DFT results

BiSbTe3 in P2/m, No. 10, Bi-site Sn (SnBi), ordered alloy | DD-RSH-CAM | Sn–Te nearest-neighbour bond length for charge -1: 3.06 Å | Sn displacement from the ideal lattice site, charge state -1: 0.02 Å